Simulation summary

At the HISS + one-dimensional multiphonon theory with HSE06 coupling level, the La–Cu complex (La_Hf–Cu_i) in m-HfO2 (μ_tot(q = 0) = 0 μB, μ_tot(q = -1) = 1 μB, q = 0 in a metastable atomic configuration) (remark: one charge is never the lowest (negative U); from an extrapolated curve; such values missed their lab check badly, and real capture can be far faster) shows a σn(T = 300 K) for direct multiphonon capture of an electron at a defect of charge 0 of 8.3e-15 cm².
According to DD-r2SCAN + one-dimensional multiphonon theory with HSE06 coupling, P on C's site next to a vacancy of C in 4H-SiC (space group P63mc) (on the hexagonal site of C and the hexagonal site of C, net spin 1 μB at charge 0 and 0 μB at charge -1) (remark: one charge is never the lowest (negative U); the carrier changes its orbital on the way; such values missed their lab check badly, and real capture can be far faster) has a σn(T = 300 K) for direct multiphonon capture of an electron at a defect of charge 0 of 5e-16 cm².